Within PET-OMAD-S (machine-learned potential), ordered SrMg$_{0.25}$Zn$_{0.75}$ in I4/mmm is found to have a bulk modulus B of 26 GPa.

Within SevenNet-0 (machine-learned potential), CsLaOTe in R3m is found to have a bulk modulus B of 32 GPa.

Co$_8$Ta in I4/mmm was studied in SevenNet-0 (machine-learned potential), where its bulk modulus B equals 186 GPa.

ordered Al$_{0.8}$Ga$_{0.2}$As in I-4 was studied in GGA-PBEsol, where its bulk modulus B equals 72 GPa.

CsPb$_2$Rb$_3$Sn$_2$ in Pm was studied in PET-OMAD-S (machine-learned potential), where its bulk modulus B equals 13 GPa.

IrCu3Al6 in P3m1 was studied in PET-OMat-S (machine-learned potential), where its bulk modulus B equals 114 GPa.

Within GGA-PBEsol, Fe$_3$Mo in Pm-3m is found to have a bulk modulus B of 282 GPa.

Within GGA-PBEsol, SrPt2AlGe in P4/nmm is found to have a bulk modulus B of 108 GPa.

Within PET-OMat-S (machine-learned potential), CdPb$_2$SnTe$_4$ in Imma (Imma ordered phase, 62% dissimilar pairs) is found to have a bulk modulus B of 40 GPa.

Within r²SCAN, TaZn$_2$ in Fd-3m is found to have a bulk modulus B of 169 GPa.

Within PET-OMat-S (machine-learned potential), Ag$_{12}$NbSb$_2$Zr in I4/mmm (keeping the ZrNbPd$_{12}$Sb$_2$ lattice) is found to have a bulk modulus B of 198 GPa.

AsI$_6$InLi$_2$ in R-3 was studied in GGA-PBEsol, where its bulk modulus B equals 13 GPa.

Au$_4$Cd$_3$Nb$_2$ in P-3m1 (keeping the Zr$_2$Au$_4$Cd$_3$ lattice) was studied in PET-MAD-S 1.6 (machine-learned potential), where its bulk modulus B equals 89 GPa.

AlBaFTe$_2$ in P4/mmm was studied in r²SCAN, where its bulk modulus B equals 53 GPa.

Within SevenNet-l3i5 (machine-learned potential), FeGe$_2$ in P4$_2$/mnm is found to have a bulk modulus B of 78 GPa.

PrIrSi in P4/nmm was studied in PET-OMat-S (machine-learned potential), where its bulk modulus B equals 70 GPa.